Ga5N2As2Sb [R3m], +2% equibiaxial strain in (0001), other strain components zero by DFT (PBEsol) (remark: doubtful: differences from other cells or methods may come from unequal k-meshes, smearings or other settings) => lowest zone-center optical phonon frequency (negative if imaginary) 36.87 cm-1
AlPtF6 [C2/m], lattice fixed to that of PtInF6 by rVV10 => lowest zone-center optical phonon frequency (negative if imaginary) 90.11 cm-1
NaCrTiS4 [Cm], at 10 GPa by DFT (PBEsol) => lowest zone-center optical phonon frequency (negative if imaginary) 121.4 cm-1
AgCuBeGeS4 [I-4] by CAM-B3LYP+SOC => lowest zone-center optical phonon frequency (negative if imaginary) 76.40 cm-1